Calculated properties

Formula  Case  Theory  Remark  Result
amorphous Si3N4 with 4.3 F and 4.3 NH per nm²  etch step (*N)SiF3 + FNO(g) → *N(NO) + SiF4(g) (FNO breaking the last Si-N back bond; once the site has reacted with 2 HF), at the Si that starts bonded to F at 1.57, F at 1.58, F at 1.58 and N at 1.67 Å, whose 1.67 Å bond breaks, 1.16 nm² cell  HSE06-D3(BJ)//r2SCAN+rVV10  its edge-sharing tetrahedra may be unusually reactive; one patch of a glass that a learned potential made; one site of one small amorphous model; the surface is metastable, as it has a lower form  calculated HOMO–LUMO gap of the thin slab after the step (including surface states, any gaseous product removed) 4.19 eV; highest occupied orbital energy ε_HOMO of the slab relative to E_vac (post-step, any volatile product removed) -7.17 eV; bottom of the slab's unoccupied states relative to vacuum at the end of the step, with any evolved gas removed -2.98 eV
H-terminated Si(111)  reaction GeH2(g) + H* → GeH3* (insertion in a surface bond) at a surface Si atom, 1.15 nm² cell  HSE06-D3(BJ)//r2SCAN+rVV10  its k-points omit Γ, so the gap may be too wide  calculated gap between the highest occupied and lowest unoccupied levels of the unreacted thin slab (surface states included) 1.68 eV; vacuum-referenced highest occupied level of the unreacted slab -5.24 eV; vacuum-referenced LUMO level of the slab prior to the reaction -3.56 eV; calculated thin-slab band gap with surface states for the activated complex 1.68 eV; calculated final-state thin-slab band gap (products adsorbed, surface states included) 1.68 eV
hydroxylated α-cristobalite SiO₂(101) (4.9 OH/nm², single silanols)  etch step (*O)HfF3 + HF(g) + H2O(g) → *OH + HfF4(g) + H2O(g) (HF breaking the last Hf-O back bond, with H2O as the proton's relay; once the site has reacted with 2 HF; Hf in place of the reacting Si atom; the site also has a dative bond to *OH), 1.63 nm² cell  HSE06-D3(BJ)//r2SCAN+rVV10  the reference surface relaxed to a lower form  calculated gap between the highest occupied and lowest unoccupied levels of the thin slab before reaction, including surface states 7.76 eV; vacuum-aligned HOMO level of the starting slab -9.44 eV; E_LUMO − E_vac of the slab before reaction -1.68 eV; calculated HOMO–LUMO gap of the thin slab after the step (including surface states, any gaseous product removed) 7.56 eV; highest occupied orbital energy ε_HOMO of the slab relative to E_vac (post-step, any volatile product removed) -8.88 eV; bottom of the slab's unoccupied states relative to vacuum at the end of the step, with any evolved gas removed -1.32 eV